First-principles data

At the r²SCAN+U level, Y3Ga3Cr2O12 [Ia-3d] (temperature: 600) shows a relative weight of four-phonon processes in the scattering of heat-conducting phonons at 600 K (r2SCAN+U Boltzmann transport) of 4.8 %.

According to r²SCAN+U, BaCr2Si2O7 [Pnma] (temperature: 600) has a relative weight of four-phonon processes in the scattering of heat-conducting phonons at 600 K (r2SCAN+U Boltzmann transport) of 19.8 % and a phonon mean free path at 50% cumulative lattice thermal conductivity at 600 K (BTE, r2SCAN+U) of 5.8 nm.

At the r²SCAN+U level, LaCr3O6 [Pnma] (temperature: 600) shows a relative weight of four-phonon processes in the scattering of heat-conducting phonons at 600 K (r2SCAN+U Boltzmann transport) of 4.2 % and a phonon mean free path at 50% cumulative lattice thermal conductivity at 600 K (BTE, r2SCAN+U) of 27.6 nm.

At the r²SCAN+U level, Sr3Cr2Si3O12 [Ia-3d] (temperature: 600) shows a relative weight of four-phonon processes in the scattering of heat-conducting phonons at 600 K (r2SCAN+U Boltzmann transport) of 5.3 %.